Calculated properties

| Crystal | System | Theory | Remark | Result |
|---|---|---|---|---|
| α-cristobalite SiO2(101) with 4.9 Si-CH3 per nm² | etch step (*O)3Si(CH3) + HCl(g) → (*O)3SiCl + CH4(g) (HCl replacing CH3), 1.63 nm² cell | r²SCAN+rVV10 | this method missed its lab check on barriers | activation barrier (from the adsorbed state) 1.94 eV; transition-state energy (relative to the separated reactants) 1.61 eV; reverse barrier (from the adsorbed products) 2.80 eV; overall barrier (largest rise from any state to a later one, desorption included) 1.94 eV |
| clean Si(001)-2×1, calculated in a cell of four dimers | reaction Ge2H6(g) → GeH3* + GeH3* (dissociative adsorption; the two halves go to facing atoms of two dimer rows) at whichever two nearby dimer atoms give the lowest path (bare Si and bare Si), 1.18 nm² cell | RPBE//r²SCAN+rVV10 | r2SCAN+rVV10 missed its lab check on barriers; a spin crossing wasn't calculated; a state with two lone dangling bonds may have a lower, spin-polarized form | activation barrier (from the adsorbed state) 0.71 eV; transition-state energy (relative to the separated reactants) 0.78 eV; overall barrier (largest rise from any state to a later one) 0.78 eV |